First-principles data

According to r2SCAN+SOC, P substituting for S in PaSO [F-43m] (1 in 8) has an average DOS within approximately ±0.4 eV of the Fermi level of 1.071 states/eV per atom.
According to DFT (PBE), TaWC2 [Pmm2] has an average DOS within approximately ±0.4 eV of the Fermi level of 0.553 states/eV per atom.
According to PBE+D3(BJ), α-TiCl3 [R-3] has an average DOS within approximately ±0.4 eV of the Fermi level of 0.618 states/eV per atom, a spin polarisation of the electronic states near the Fermi level of 93.52 % and a maximum local spin moment of 0.757 μ_B.
According to DFT (PBE), a neutral Pd vacancy in L12 PdAu3 [Pm-3m] (32-atom cell) has an average DOS within approximately ±0.4 eV of the Fermi level of 0.378 states/eV per atom.
According to LAK, D019 YAl3 [P63/mmc] has an average DOS within approximately ±0.4 eV of the Fermi level of 0.292 states/eV per atom.
At the DFT (PBE) level, neutral interstitial boron in HfNbCN [R3m] (28-atom cell) shows an average DOS within approximately ±0.4 eV of the Fermi level of 0.317 states/eV per atom.
At the optB88-vdW level, GeSiCSn [R3m] (under -2% of biaxial strain in the (0001) plane (on the ordered crystal's own axes)) shows an average DOS within approximately ±0.4 eV of the Fermi level of 0.050 states/eV per atom.
At the r2SCAN meta-GGA level, a neutral Bi-on-Pd antisite in HfPdBi [I4mm] (27-atom cell) shows an average DOS within approximately ±0.4 eV of the Fermi level of 0.519 states/eV per atom.
At the r2SCAN meta-GGA level, substitutional bismuth on the antimony site in anti-Th3P4-type La4Sb3 (1 in 12) shows an average DOS within approximately ±0.4 eV of the Fermi level of 0.926 states/eV per atom.
At the DFT (PBE) level, the neutral bismuth vacancy in Pt3Bi2S2 [I2_13] (28-atom cell) shows an average DOS within approximately ±0.4 eV of the Fermi level of 0.280 states/eV per atom.
At the DFT (PBEsol) level, an isolated sheet of Ta2WS6 shows an average DOS within approximately ±0.4 eV of the Fermi level of 0.497 states/eV per atom.
At the DFT (PBE) level, Ni substituting for Co in Fe7Co [Im-3m] (1 in 4) shows an average DOS within approximately ±0.4 eV of the Fermi level of 0.773 states/eV per atom, a spin polarisation of the electronic states near the Fermi level of -3.44 %, a total spin moment ms of the cell of 75.06 μ_B and a maximum local spin moment of 2.581 μ_B.
At the r2SCAN meta-GGA level, ZrSi2 [C2/c] shows an average DOS within approximately ±0.4 eV of the Fermi level of 0.227 states/eV per atom.
According to DFT (PBEsol), substitutional ruthenium on the iridium site in IrRh2Sn [I4/mmm] (1 in 8) (remark: doubtful) has an average DOS within approximately ±0.4 eV of the Fermi level of 0.968 states/eV per atom.
According to r2SCAN meta-GGA, Pt3Cd [Pm-3m] has an average DOS within approximately ±0.4 eV of the Fermi level of 0.778 states/eV per atom.
At the rev-vdW-DF2 level, substitutional chlorine on the selenium site (site 2 of 3) in Hf2TaSe6 [P-3m1] (1 in 24) shows an average DOS within approximately ±0.4 eV of the Fermi level of 0.269 states/eV per atom.
At the WC level, La2NP [R-3m] shows an average DOS within approximately ±0.4 eV of the Fermi level of 0.192 states/eV per atom.
At the DFT (PBE) level, Hf4Si4P2ICl [I4mm] shows an average DOS within approximately ±0.4 eV of the Fermi level of 0.238 states/eV per atom.
At the DFT (PBEsol) level, neutral interstitial carbon in HfMo2 [Fd-3m] (24-atom cell) shows an average DOS within approximately ±0.4 eV of the Fermi level of 0.620 states/eV per atom.
According to rVV10, a neutral O interstitial in Ge2InSbTe5 [P3m1] (36-atom cell) has an average DOS within approximately ±0.4 eV of the Fermi level of 0.347 states/eV per atom.
At the SCAN level, the neutral lead vacancy in PbPd2As2 [P4/nmm] (30-atom cell) shows an average DOS within approximately ±0.4 eV of the Fermi level of 0.462 states/eV per atom.
According to DFT (PBE), a neutral C vacancy (site 2 of 2) in Ta6C2N [P312] (27-atom cell) has an average DOS within approximately ±0.4 eV of the Fermi level of 0.382 states/eV per atom.
According to DFT-LDA, neutral interstitial lithium in CuGaAl4O8 [F-43m] (28-atom cell) has an average DOS within approximately ±0.4 eV of the Fermi level of 0.067 states/eV per atom.
According to revTPSS, the neutral germanium vacancy (4-fold site) in CaBe2Ge2 [P4/nmm] (30-atom cell) has an average DOS within approximately ±0.4 eV of the Fermi level of 0.164 states/eV per atom.